Calculated properties

## single gas-phase pair of neutral H and As atoms, zero of energy at infinitely separated atoms, lowest electronic state obtained
scalar-relativistic CCSD(T) results
remark: not checked against measurements
pair interaction energy at an interatomic distance of 0.6 Å: 45.89 eV
pair interaction energy at an interatomic distance of 0.7 Å: 26.98 eV
pair interaction energy at an interatomic distance of 0.8 Å: 15.20 eV
pair interaction energy at an interatomic distance of 0.9 Å: 7.806 eV
pair interaction energy at an interatomic distance of 1 Å: 3.207 eV
pair interaction energy at an interatomic distance of 1.1 Å: 0.392 eV